Compound	Symmetry	System	Theory	Remark	Result
amorphous InGaZnO4 (cooled at 3 K/ps)	-	Ga atom (bonded to 4 O at 1.83 to 1.88 Å) (the higher in coupling of 2 such), defect-free, quenched sample 7	HSE06 on r2SCAN geometries	such values missed their lab check; a learned potential made the glass	quadrupole coupling C_Q of ⁷¹Ga 19.0 MHz
the aqueous cleavage of the Si-O bond of SiH-O at a corner of the cage Si4O6, whose other corners bear H (a cluster model of hydrogen silsesquioxane) by HF2⁻	-	3 further explicit waters, etchant at 1 mol/L, associative path	ωB97M-V/SMD//B3LYP-D4	this method missed its lab check; no saddle was found, so a constrained structure stands in for it	electronic energy of the first transition state relative to the separated reactants (Si-F forms) -25.0 kJ/mol
aqueous cleavage of the Si-O bond of Si(CH3)3-OSi(OH)3 (a cluster model of a silylated oxide or low-k film) by NH2OH (by its O)	-	explicit solvation by 3 extra waters, 1 molar etchant, direct channel, not via an adduct	r2SCAN-D4/SMD//B3LYP-D4	this method missed its lab check; the change with temperature is unreliable; a lower path may exist	log10 of the Eyring rate per bond in s⁻¹ (80 °C, 1 mol/L of etchant) -5.8
amorphous Al2O3 with 7.2 OH per nm²	-	inhibitor layer of CF3C2H4SH (bound by CF3C2H4SH + OH* → C3H4SF3* + H2O), 1.11 nm² cell	ωB97M-V//r2SCAN+rVV10	r2SCAN+rVV10 missed its lab check on layers' densities and losses; one patch of a glass that a learned potential made; the full layer is unfavourable at 200 °C and 100 Pa; the slab has a lower form	saturation coverage (until sites run out or further molecules gain over 0.5 eV less than the first) 2.7 molecules per nm²
removal of one chlorine atom from an isolated MoCl2(CO) molecule to leave MoCl(CO)	-	-	CCSD(T)//ωB97X-D3(BJ)	not checked against measurements; a ground state's spin is unsure	bond dissociation energy at 0 K 3.48 eV
a-SiO2 with an OH site density of 4.1 sites/nm²	-	reaction O-[C3H9Si]* + MoF6 → O-MoF5* + [C3H9Si]F at a full inhibitor layer of (dimethylamino)trimethylsilane (bound by SiMe3(NMe2) + H* → SiC3H9* + C2H7N; 2.8 per nm²), less one molecule per cell,, 1.45 nm² surface unit cell, gas-phase pressure of 10 Pa	transition-state theory on optB88-vdW//r2SCAN+rVV10	not checked against measurements; an unconfirmed saddle; one patch of a glass that a learned potential made; the separated products may be too high; the slab has a lower form; with estimated vibrations	log10 of the net rate per site in s⁻¹, ignoring competing reactions (250 °C) -11.7; log10 of the net rate per site in s⁻¹, ignoring competing reactions (400 °C) -9.1; log10 of the net rate per site in s⁻¹, ignoring competing reactions (550 °C) -7.5
tetragonal dihafnium silicide	I4/mcm, #140	point defect V_{Si}	RPBE	the same calculation in r2SCAN missed its lab check on diffusion in compounds	migration barrier (along c) 1.54 eV; activation energy of diffusion, formation plus migration (along c, stoichiometric crystal at 300 °C) 3.99 eV
SiGe:P (F-43m, [P] = 1.5×10²¹ cm⁻³, 6.25% of the Si sublattice)	-	chemically ordered alloy, periodic neutral impurities, r2SCAN lattice of the undoped host, spin-orbit coupling neglected	TASK on r2SCAN geometries	not checked against measurements; the sampled k-points may miss some valleys	Fermi level above the conduction band edge (undoped host with as many electrons in jellium) 0.376 eV
the Σ3 (22-1)/(001)[1-10] asymmetric tilt grain boundary in rock-salt TiC	-	-	r2SCAN + Landauer transport	this method missed its lab check on pure metals' clean boundaries	specific resistance 25.5 fΩ m²; mean electron reflection probability (incident from the (22-1) grain) 89.5 %; mean electron reflection probability (incident from the (001) grain) 88.5 %; Landauer conductance per area 0.03484 ×10¹⁵ S/m²
bare Mo(110) slab	-	reaction MoO2(acac)2 → MoO(acac)2* + O* (MoO2(acac)2 = bis(acetylacetonato)dioxomolybdenum) at a full inhibitor layer of butanethiol (bound by BuSH → C4H9S* + ½ H2; 5.9 per nm²), 1.54 nm² surface unit cell, gas-phase pressure of 10 Pa	transition-state theory on optB88-vdW//r2SCAN+rVV10	not checked against measurements; from a constrained structure, not a true saddle; with estimated vibrations	log10 of the rate constant of the reaction from the adsorbed state in s⁻¹ (250 °C) -43.8
C–H scission step C5H5(a) → cyclo[CCHCHCHCH](a) + H(a) on the CoSi2(110) slab with Co/Si termination	-	-	rev-vdW-DF2	this method missed its lab check	activation barrier from the adsorbed reactant 1.23 eV
gaseous Ga(O2CH)	-	name: (formato)gallium	ωB97M-V//ωB97X-D3(BJ)	-	ground-state spin multiplicity 1
one Ag atom filling a monovacancy 2.3 Å beneath the Pd(111) surface	-	-	rev-vdW-DF2	this method missed its lab check on pure metals	substitution energy (Ag taken from solid Ag, Pd returned to solid Pd) -0.08 eV; segregation energy (from the like site 4.5 Å deep, negative if this site is favored) -0.06 eV
bare Co(0001) versus amorphous TiO2 with 4.1 OH per nm²	-	initial uptake of TiCl4 with no inhibitor, precursor at 10 Pa	transition-state theory on optB88-vdW//r2SCAN+rVV10 (no better than guessing on published processes)	r2SCAN+rVV10 missed its lab check on sticking probabilities; first steps on ideal surfaces, not a film's selectivity; one patch of a glass that a learned potential made; this approach missed its lab check on selectivity; uptake on Co(0001) may be too high; uptake on TiO2 may be too high	log10 of the uptake rate on Co(0001) over that on TiO2 (150 °C) 0.0; log10 of the uptake rate on Co(0001) over that on TiO2 (250 °C) 0.0; log10 of the uptake rate on Co(0001) over that on TiO2 (350 °C) 0.0
amorphous In-Ga oxide (In:Ga = 1:5)	-	Ga atom (bonded to 5 O; 2.83 Å from the defect) at interstitial H (charge -1; as H on metal; nearest metals Ga at 1.5 Å, Ga at 2.8 Å, Ga at 3.1 Å, Ga at 3.3 Å and In at 3.4 Å)	r2SCAN	such values missed their lab check; a learned potential made the glass; usually not the lowest form at this charge	quadrupole coupling C_Q of ⁷¹Ga 13.6 MHz; field-gradient asymmetry η 0.21
bare W(110) slab	-	reaction [C2H3O2]* + AlMe2(OiPr) → Me* + [C2H3O2]AlMe(OiPr)* (AlMe2(OiPr) = isopropoxodimethylaluminium) at a full inhibitor layer of acetic acid (bound by AcOH → C2H3O2* + ½ H2; 7.4 per nm²), 1.48 nm² periodic slab model	rev-vdW-DF2//r2SCAN+rVV10	not checked against measurements	reaction energy (from the separated reactants to the adsorbed products) 0.61 eV
polar dissociation of an isolated SiFI3 molecule to SiI3⁺ and F⁻ by electron impact	-	-	CCSD(T)//ωB97X-D3(BJ)	not checked against measurements	thermochemical threshold energy at 0 K 10.02 eV
amorphous Ga-Zn oxide (Ga:Zn = 2:1)	-	Zn atom (neighbours O at 1.93, 1.96, 1.96 and 2.00 Å; H at 1.71 Å; nearest metal Ga at 2.88 Å; 1.71 Å from the defect) at interstitial H (charge 0; as H on metal; nearest metals Zn at 1.7 Å, Ga at 1.9 Å, Ga at 2.6 Å, Zn at 2.8 Å and Ga at 3.4 Å)	r2SCAN	a learned potential made the glass; the structure isn't a minimum in HSE06; this form is never the stable one in HSE06	net s spin on the atom (in its PAW sphere) -0.009 electrons; net p spin on the atom (in its PAW sphere) 0.000 electrons; net d spin on the atom (in its PAW sphere) 0.092 electrons
gaseous POF3	-	name: phosphoryl fluoride	binary-encounter-Bethe (BEB) theory on Hartree-Fock orbitals with an ωB97M-V threshold	not checked against measurements	total electron-impact ionization cross section at 15 eV 0.153 Å²; total electron-impact ionization cross section at 20 eV 0.665 Å²; total electron-impact ionization cross section at 30 eV 2.38 Å²; total electron-impact ionization cross section at 50 eV 4.57 Å²; total electron-impact ionization cross section at 70 eV 5.57 Å²; total electron-impact ionization cross section at 100 eV 6.07 Å²
*Ru(C2H5) → *Ru + *C2H5 on Ru(0001)	-	-	r2SCAN+rVV10//rev-vdW-DF2	the same calculation in rev-vdW-DF2 missed its lab check	activation barrier from the adsorbed reactant 0.51 eV
amorphous indium gallium zinc oxide with an atomic ratio of In:Ga:Zn = 3:1:2	-	O atom (bonded to 1 In, 1 Ga and 2 Zn; 3.15 Å from the defect) at an O vacancy holding one H (charge -1; as H on metal; the missing O was bonded to 1 In, 1 Ga and 2 Zn; nearest metals Zn at 1.9 Å, Ga at 1.9 Å, Zn at 2.4 Å, In at 3.2 Å and Ga at 3.4 Å)	r2SCAN	such values missed their lab check; a learned potential made the glass; it may ionize in a larger cell; metals trap two of the electrons, and in HSE06 such forms are almost never as stable as charge +1	quadrupole coupling C_Q of ¹⁷O -2.51 MHz; field-gradient asymmetry η 0.60
N + Al system (two neutral atoms in free space)	-	lowest unrestricted SCF solution located	scalar-relativistic r2SCAN	-	expectation value of S² (1.3 Å apart) 0.68; expectation value of S² (1.4 Å apart) 0.69; expectation value of S² (1.5 Å apart) 2.02
conversion of [Ge(OH)4] to [Ge(C6H4O2)(OH)2(H2O)] in water with uptake of C6H6O2 and release of H2O	-	ligand, in any protonation state: catecholate	ωB97M-V/SMD//B3LYP-D4 with 12 explicit outer waters plus a DLPNO-CCSD(T) correction found without them	not checked against measurements, and ωB97M-V/SMD's mean absolute error on binding constants is 1.8 log units	log10 of the equilibrium constant at 25 °C -0.8
clean AlN(10-10) surface	-	surface Al atom (bonded to 3 N, and to Cl of the adsorbate; level with the adsorbate-free surface's top heavy atom) beside reacted SiH2Cl2 (split into ClH2Si (on Al and N) and Cl (on Al)), areal coverage of 1.08 per square nanometer	PBEsol ΔSCF on r2SCAN+rVV10 geometries	its lab check passed, but had no case like this; its calibration, in a metal, may not carry over; other products may be lower	core-level Al 2p3/2 binding energy (from the vacuum level of the adsorbate-free surface, calibrated to one measured line) 78.65 eV
gadolinium-doped wurtzite Al0.83Sc0.17N (4.17% of cation sites)	-	no applied stress, one SQS realization with cell contents Al38Sc8Gd2N48	HSE06	-	longitudinal sound speed along c at open circuit 9.24 km/s
amorphous In-Ga-O with In:Ga = 1:1	-	O atom (bonded to 2 In and 1 Ga; 2.58 Å from the defect) at interstitial H (charge +1; as a hydroxyl; nearest metals Ga at 2.4 Å, Ga at 2.5 Å, In at 2.5 Å, In at 2.6 Å and Ga at 3.1 Å)	r2SCAN	not checked against measurements; a learned potential made the glass; without the cell's charged background, about 0.2 eV higher per unit of positive charge; with the core hole its sign may differ	initial-state O 1s binding-energy shift (relative to its element's mean in the defect-free film) -0.08 eV; initial-state O 1s binding-energy shift (relative to the same atom without the defect) 0.09 eV
beta-silicon nitride	-	O_{i}-O_{i}, charge -1, C1 symmetry, local vibrational mode: the only one, mainly a stretch of N-N	r2SCAN	-	harmonic wavenumber 1240 cm-1; harmonic wavenumber (¹⁵N in place of ¹⁴N at the defect's N) 1217 cm-1; harmonic wavenumber (¹⁵N in place of ¹⁴N at an N 1.37 Å from the defect's N) 1224 cm-1
rock-salt Al0.75Sc0.25N doped with 12.5 at.% Lu (cation basis)	-	no applied stress, one SQS realization with cell contents Al30Sc12Lu6N48	PBEsol	not checked against measurements	lattice constant a 4.272 Å
otherwise passivated Si(110):H surface	-	reaction AsH2* + H* → AsH* + H2(g) (elimination from an adsorbed fragment; the group's H leaves with the other site's H) at two bonded surface atoms (Si-AsH2 and Si-H), computational cell spanning 1.25 nm^2	transition-state theory on HSE06-D3(BJ)//r2SCAN+rVV10	not checked against measurements; a spin crossing wasn't calculated	log10 of the rate constant of crossing the barrier in s⁻¹ (400 °C) -1.5; log10 of the rate constant of crossing the barrier in s⁻¹ (600 °C) 2.1; log10 of the rate constant of crossing the barrier in s⁻¹ (800 °C) 4.4; log10 of the rate constant of crossing the barrier in s⁻¹ (1000 °C) 5.9
gaseous ReCl5	-	-	ωB97M-V//PBE0-D3(BJ)	-	energy of the broken-symmetry singlet relative to the triplet 30.5 kJ/mol
vacancy-compensated Ga-doped Pca2₁ Hf0.5Zr0.5O2, Ga on 6.25% of cation sites and vacancies on 1.56% of O sites	-	(111) epitaxial film, biaxial strain of +1%, alloy modelled by one Hf15Zr15Ga2O63 SQS, spatially uniform switching by oxygen transit through the metal planes, via Pbcm	PBEsol	the same calculation in r2SCAN+rVV10 missed its lab check; real films switch at far lower fields	intrinsic coercive field from the path's steepest slope (forward) 15.7 MV/cm; intrinsic coercive field from the path's steepest slope (backward) 16.4 MV/cm
the reaction CHCHCH* → C2H2* + CH* on Al/Co-terminated CoAl(110)	-	-	rev-vdW-DF2	not checked against measurements	reaction energy (each species adsorbed separately) -0.81 eV